First-principles data

K2CoSe2 (space group Ibam), spins ferromagnetic by GGA-PBEsol -> volume 27.4 Å³/atom
monoclinic Pt₂Co₂GeSi₃ (space group Pm) by LAK (remark: doubtful: it includes the strain energy of another functional's geometry) -> energy of formation -0.32 eV/atom
HfTaSi (space group Amm2), -3% uniaxial strain along [010] by GGA-PBE -> volume 17.4 Å³/atom
orthorhombic GaAl₂Sb₂As (space group Imm2) by MACE-MPA-0 (machine-learned potential) (remark: without LO-TO splitting) -> top optical phonon 316 cm-1
W2S3Se (space group P-3m1), +2.4% biaxial strain in the (0001) plane by PBE0@PBE -> theoretical band gap 1.75 eV
monoclinic selenium (space group C2/m) by revPBE -> mean Fermi velocity 5.577 10⁵ m/s
hexagonal cesium magnesium tribromide (space group P6₃/mmc) by GGA-PBEsol (remark: without LO-TO splitting) -> top optical phonon 328 cm-1
Zr2Ti2NbN5 (space group Immm), +1.5% biaxial strain in the (100) plane by r²SCAN -> longest distance from Zr to its first shell of neighbours 2.304 Å, strain normal to the (100) plane -1.063 %